V_O+2H complex in a-InGaZnO (In:Ga:Zn = 1:3:2), at E_F = E_CBM, against ½O2 and ½H2 | DFT-HSE06 (remark: a learned potential made the glass; not checked against measurements) | std. dev. of formation energy over sites, q = +2: 0.50 eV | std. dev. of formation energy over sites, q = 0: 0.29 eV
C on O's site in a stack of orthorhombic Hf0.5Zr0.5O2 between W(001) electrodes, in the electrode's outer plane at interface 1, at a site bonded to 2 Hf + 1 W, 7.5×10¹³ per cm² | DFT-r2SCAN (remark: one site in one model; the defect moves or rebonds away from this site) | d_min of the C atom (bond to W): 2.13 Å | q_B(C), the net Bader charge: -1.78 e
a-SiO2 with a surface OH coverage of 4.1 per nm², reaction O-H* + Mo(PhEt)2 → O-Mo(PhEt)(PhEt·H)* (Mo(PhEt)2 = bis(ethylbenzene)molybdenum) at a full inhibitor layer of acetic acid (bound by AcOH + OH* → C2H3O2* + H2O; 3.4 per nm²), less one molecule per cell,, in-plane cell area 1.45 nm², pressure of the gas 10 Pa | transition-state theory on optB88-vdW//r2SCAN+rVV10 (remark: not checked against measurements; a structure isn't fully relaxed; an unconfirmed saddle; one patch of a glass that a learned potential made; the slab has a lower form; with estimated vibrations) | common logarithm of the forward reaction rate coefficient (per second, from the adsorbed state) at 250 °C: -5.1
(Al, Ta)-codoped t-ZrO2 (P42/nmc) with dopants on 6.25% and 6.25% of cation sites, respectively, no applied stress, one SQS realization with cell contents Zr28Al2Ta2O64 | r2SCAN+rVV10 (remark: the tetragonal cell is distorted, and is tetragonal only on average) | crystal density: 6.182 g cm⁻³
the gas-phase reaction BiH2Cl → BiH2 + Cl | a collision-limit estimate on CCSD(T)//PBE0-D3(BJ) (remark: not checked against measurements) | upper-bound log10 k(p→∞) at 200 °C, with k in s⁻¹: -15.7 | upper-bound log10 k(p→∞) at 300 °C, with k in s⁻¹: -10.2 | upper-bound log10 k(p→∞) at 400 °C, with k in s⁻¹: -6.3
gaseous BOBr, name: bromooxoboron | ωB97X-D3(BJ) | ZPE correction: 0.209 eV
WSi2 in I4/mmm, C11b structure, under a constant hydrostatic pressure of 4 GPa, in shear on (110) along [1-11], other stresses relaxed, stress and strain counted from the hydrostatic state | DFT-r2SCAN | minimum Si–Si distance at maximum stress among atoms that are neighbors in the unstrained crystal: 2.52 Å | maximum Si-Si distance at maximum stress among pairs that are neighbors at zero strain: 2.95 Å | smallest tungsten–silicon separation at maximum stress between atoms that were neighbours at zero strain: 2.52 Å | longest W-Si distance at maximum stress among pairs that are neighbours in the undeformed lattice: 2.93 Å
adsorbate-free Mo (110) facet, surface Mo atom (bonded to 10 Mo, and to Hf and I of the adsorbate; level with the adsorbate-free surface's top heavy atom; one of 4 alike) beside intact adsorbed HfI4, coverage 0.89 × 10¹⁴ cm⁻² | r2SCAN ΔSCF on r2SCAN+rVV10 geometries (remark: its lab check passed, but had no case like this; partly dissociated, with a bond stretched by over 18%) | Mo 3d5/2 BE (vs. E_F, one-point calibration to experiment): 227.65 eV | Mo 3d5/2 relative binding energy (substrate line set to zero): -0.25 eV | initial-state part of BE(Mo 3d5/2) − BE(substrate Mo 3d5/2): -0.21 eV | Mo 3d5/2 core-level shift from the substrate line (final-state part only): -0.04 eV